Calculated properties

Task: estimate the SevenNet-0 (machine-learned potential) result for ZrGeO4 (Cmmm, no. 65).
Answer: shear modulus (Hill average) 96.60 GPa, Young's modulus (Hill average) 248.9 GPa, Poisson's ratio (Hill average) 0.288, longitudinal speed of sound in a polycrystal 7.694 km/s, transverse speed of sound in a polycrystal 4.197 km/s and elastic Debye temperature 617.5 K

Task: estimate the DFT-LDA result for TiMnRhSi (F-43m, no. 216).
Answer: shear modulus (Hill average) 125.1 GPa, Young's modulus (Hill average) 323.1 GPa, elastic constant C11 455.0 GPa, elastic constant C12 160.8 GPa and elastic constant C44 112.2 GPa